HSE06 run on rutile germanium dioxide in P42/mnm, No. 136, point defect Sc(Ge), charge 0, spin 1/2, about Cs symmetry, nucleus: Ge with 6 O at 1.83 to 1.97 Å, 1.97 Å from the atom with the most spin finished: quadrupole coupling eQVzz/h of ⁷³Ge = 17.5 MHz, field-gradient asymmetry η = 0.82, net spin on the atom (in its Voronoi cell) = -0.008 electrons, net s spin on the atom (in its PAW sphere) = -0.002 electrons, net p spin on the atom (in its PAW sphere) = -0.007 electrons, net d spin on the atom (in its PAW sphere) = -0.002 electrons